r2SCAN+rVV10 gives the (001) SnZnSbAs surface (Cc) (half a layer of SbAs termination above ZnSn, from the bulk band edges) an EA of 4.56 eV.

HSE06 gives a (10-11) slab of calcium platinum oxide (Ca4PtO6) (R-3c) (O termination above 2 Ca, from the bulk band edges) an EA of 0.22 eV.

HSE06 gives interstitial Ru in 4H-SiC (P63mc) a (2+/+) charge transition level above the VBM of 2.13 eV, a (2+/+) charge transition level below the CBM of 1.01 eV, a (-/2-) charge transition level above the VBM of 2.47 eV and a (-/2-) charge transition level below the CBM of 0.67 eV.

r2SCAN with HSE06 band edges gives a boron dopant on a silicon site (B_Si) in strontium magnesium silicide (SrMgSi) (Pnma) (under the most favorable growth conditions for the defect) a formation energy ΔE_f with the Fermi level at the center of the bandgap of 2.12 eV.

r2SCAN+rVV10 with HSE06 band edges gives a palladium antisite on the barium site (Pd_Ba) in barium palladium sulfide (BaPdS2) (Cmcm) (under the most favorable growth conditions for the defect) an energy of formation for net charge 0 with the electron chemical potential at the VBM of 1.52 eV, an energy of formation for net charge -1 with the electron chemical potential at the VBM of 2.86 eV and an energy of formation for net charge -2 with the electron chemical potential at the VBM of 3.90 eV.

r2SCAN predicts that the (001) surface of Ba4SrSn5O15 (P4/mmm) (ending in BaO over SnO2, BaO, SnO2 and SrO, from the bulk band edges) has an ionization potential (IP) of 3.90 eV.

r2SCAN with HSE06 band edges predicts that a magnesium dopant on a scandium site (Mg_Sc) in scandium indium oxide (Sc2In4O9) (P-3c1) (remark: further charges may be stable) has an unpaired-electron count n_unp at a net charge of 0 of 1 and an unpaired-electron count n_unp at a net charge of -1 of 0.00.

r2SCAN gives a (011) slab of lanthanum yttrium oxide (LaY7O12) (I2_12_12_1) (O termination above LaO, from the bulk band edges) an EA of 0.52 eV.

r2SCAN gives a dilute Zr solute in SrMo6S8 (R-3) (remark: it replaces Mo) a solution energy E_sol at solute saturation of 0.68 eV and a solute misfit volume of 5.5 Å³ per solute atom.

r2SCAN with HSE06 band edges predicts that Se on P's site in ZnAlPSe (R3m) (in the growth that favours it most) has a formation energy ΔE_f with the Fermi level at the center of the bandgap of 0.11 eV.

r2SCAN predicts that a (100) slab of Mn4Co5Ga intermetallic (P4/mmm) (5 Co termination above Mn4Ga) has an electron work function of 4.05 eV.

r2SCAN+rVV10 predicts that a random alloy of Pb0.233Sc0.767S (Cm) (remark: The cell didn't keep the structure that is given, since its atoms moved up to 2.8 Å from their sites, the atoms of one kind of site moved 0.88 Å together and it was strained by 17%, so its values are those of a distorted form) has an average Pb–S bond length of 3.82 Å and an average Sc–S bond length of 3.01 Å.

r2SCAN predicts that a self-trapped hole in Au2Se4O11 (C2/c) has an energy gain of the trapped state over the delocalized state of 0.32 eV, an energy level above the valence band maximum of 1.04 eV, an energy cost of the lattice distortion of 0.72 eV and a hopping barrier of 0.07 eV.

r2SCAN predicts that Ge and Pt on each other's sites in platinum germanide (Pt3Ge2) (Cmcm) (charge: 0) has a formation energy of a close antisite pair of 1.38 eV.

HSE06 predicts that a (01-1) slab of lanthanum copper oxide (La8Cu3O16) (P1) (O termination above La and O, from the bulk band edges) has an EA of 3.63 eV.

r2SCAN+rVV10 gives a random alloy of Bi1.278Au0.722Se3 (R-3m) (remark: The cell didn't keep the structure that is given, since its atoms moved up to 1.1 Å from their sites, so its values are those of a distorted form; Its Au was calculated without spin, though such an ion may have a moment. In our three tests the state with spin was the lower, so these values may be a wrong state's) a volume per atom of 27.1 Å3/atom.